Computed values

orthorhombic GeSi₅ (Pmma) by GLLB-SC (remark: doubtful) -> conduction-band effective mass 0.27 m0
Bi₂Te₂S, nanosheet, isotropic in-plane strain of +1% by PBEsol -> conduction-band effective mass 0.09 m0
orthorhombic B₃Sb₂As (Imm2), +1.5% (001) biaxial strain, out-of-plane dimension fixed by PBEsol -> conduction-band effective mass 0.30 m0
Hf3Ti3N4O6 (Cm), +2.4% biaxial strain in the (001) plane by PBEsol -> conduction-band effective mass 1.20 m0
tetragonal BaSnBr₄ (P4/nmm) by LDA -> conduction-band effective mass 0.55 m0
trigonal Pb₃HfZr₂O₉ (P3m1), +1.5% equibiaxial strain in (0001) by LAK -> conduction-band effective mass 0.39 m0
Al2AsSb (P3m1), -1% uniaxial strain along [1-100] by LDA -> conduction-band effective mass 0.20 m0
GeSi3 (Cm), -1.5% uniaxial strain along [100] by PBEsol (remark: doubtful: the gap is so narrow that the bands may be inverted) -> conduction-band effective mass 0.27 m0